aqueous reaction of HF with Si(NHSiH₃)(NH₂)₂–NHSiH₃ (a molecular model of silicon nitride) to cleave the Si–N linkage, 3 additional explicit H₂O, etchant at 1 mol L⁻¹, associative reaction path by B3LYP-D4/C-PCM (remark: this method missed its lab check; probably overstates the barrier, as another protonated group would leave first; ωB97M-V's Si-N barriers are far below those from measured etch rates) → Gibbs free energy at 25 °C of the upper point relative to the lower point (points taken from the ωB97M-V barrier) 58.5 kJ/mol
the aqueous cleavage of the Si-Ge bond of Si(GeH3)2F-GeH3 (a cluster model of SiGe) by HF, 3 further explicit waters, etchant at 1 mol/L, associative path by B3LYP-D4/C-PCM (remark: this method missed its lab check; ωB97M-V's barriers for Ge and SiGe are far above those from measured etch rates) → Gibbs free energy at 25 °C of the upper point relative to the lower point (points taken from the ωB97M-V barrier) 101.5 kJ/mol
the aqueous cleavage of the Si-O bond of SiF3-OSiH3 (a cluster model of SiO2) by water (helped by H3PO4), 3 further explicit waters, etchant at 1 mol/L, associative path by B3LYP-D4/C-PCM (remark: this method missed its lab check) → Gibbs free energy at 25 °C of the upper point relative to the lower point (points taken from the ωB97M-V barrier) 44.3 kJ/mol
acid hydrolysis of the Si–N bond in the SiCN cluster model Si(NH₂)₃-N(CH₃)₂ by aqueous H₃O⁺, 3 additional explicit H₂O, etchant at 1 mol L⁻¹, associative reaction path by B3LYP-D4/C-PCM (remark: this method missed its lab check; probably overstates the barrier, as another protonated group would leave first; ωB97M-V's Si-N barriers are far below those from measured etch rates) → Gibbs free energy at 25 °C of the upper point relative to the lower point (points taken from the ωB97M-V barrier) 25.8 kJ/mol
the aqueous oxidation of the Si-H bond of Si(SiH3)2(OH)-H (a cluster model of silicon) by H2O2, 3 further explicit waters, etchant at 1 mol/L, multistep oxidation by B3LYP-D4/C-PCM (remark: this method missed its lab check) → Gibbs free energy at 25 °C of the upper point relative to the lower point (points taken from the ωB97M-V barrier) 110.6 kJ/mol
aqueous cleavage of the Ge-O bond of Ge(OH)3-OSiH3 (a cluster model of SiGe's oxide) by HF2⁻ with NH4⁺, 1 M pre-complexed etchant, +3 explicit H2O, associative route by B3LYP-D4/C-PCM (remark: this method missed its lab check; the vibrations don't confirm a saddle) → Gibbs free energy at 25 °C of the upper point relative to the lower point (points taken from the ωB97M-V barrier) 30.1 kJ/mol
Ge–Si bond oxidation in GeH₂(SiH₃)-SiH₃ (SiGe model cluster) by aqueous HO₂⁻, stepwise oxidation mechanism, 3 additional explicit waters, etchant concentration 1 mol/L by B3LYP-D4/C-PCM (remark: this method missed its lab check; ωB97M-V's barriers for Ge and SiGe are far above those from measured etch rates) → Gibbs free energy at 25 °C of the upper point relative to the lower point (points taken from the ωB97M-V barrier) 51.7 kJ/mol
aqueous cleavage of the Hf-O bond of Hf(OH)3-OZr(OH)3 (a cluster model of doped or mixed HfO2) by acid hydrolysis with H3O⁺, hydrolysis reaction, 3 additional explicit waters, etchant concentration 1 mol/L by B3LYP-D4/C-PCM (remark: this method missed its lab check; the metal has fewer neighbors than in many solids, so may react far more easily than its film; the metal may hold too few waters; ωB97M-V's barriers on metals are below measured ones; forms with a further bridge, which can be much lower, were left out) → Gibbs free energy at 25 °C of the upper point relative to the lower point (points taken from the ωB97M-V barrier) 48.0 kJ/mol
F⁻ attack on Si(SiH₃)(OH)₂–H (molecular model of silicon) in water with rupture of the Si–H bond, 3 additional explicit H₂O, etchant at 1 mol L⁻¹, associative reaction path by B3LYP-D4/C-PCM (remark: this method missed its lab check) → Gibbs free energy at 25 °C of the upper point relative to the lower point (points taken from the ωB97M-V barrier) 84.3 kJ/mol
aqueous-phase oxidation of SiH₂F-H at the Si-H bond by the HO₂⁻ anion, stepwise oxidation mechanism, 3 additional explicit waters, etchant concentration 1 mol/L by B3LYP-D4/C-PCM (remark: this method missed its lab check) → Gibbs free energy at 25 °C of the upper point relative to the lower point (points taken from the ωB97M-V barrier) 54.2 kJ/mol
the aqueous cleavage of the Si-N bond of Si(NHSiH3)2(OH)-NHSiH3 (a cluster model of silicon nitride) by HF with H3O⁺, 3 further explicit waters, etchant at 1 mol/L, its parts already together, associative path by B3LYP-D4/C-PCM (remark: this method missed its lab check; ωB97M-V's Si-N barriers are far below those from measured etch rates) → Gibbs free energy at 25 °C of the upper point relative to the lower point (points taken from the ωB97M-V barrier) 36.9 kJ/mol
B-O bond-breaking reaction in wet etching of borosilicate glass (modeled as a B(OH)₂-OSi(OH)₃ cluster) by aqueous H₂SO₄, 1 M pre-complexed etchant, +3 explicit H2O, associative route by B3LYP-D4/C-PCM (remark: this method missed its lab check) → Gibbs free energy at 25 °C of the upper point relative to the lower point (points taken from the ωB97M-V barrier) 37.3 kJ/mol